{"formula": "bare Pd(111) surface", "case": "surface Pd atom (bonded to 9 Pd, and to Ga of the adsorbate; level with the adsorbate-free surface's top heavy atom; one of 3 alike) beside reacted GaMe3 (split into CH3Ga (on Pd) and 2 × CH3 (on Pd)), 0.95 nm⁻² coverage", "xc": "r2SCAN+rVV10", "remark": "other products may be lower", "shortest Pd–Pd bond length [Å]": 2.72, "maximum bond distance r_max(Pd–Pd) [Å]": 2.82, "d(Pd–Ga_ads) [Å]": 2.43}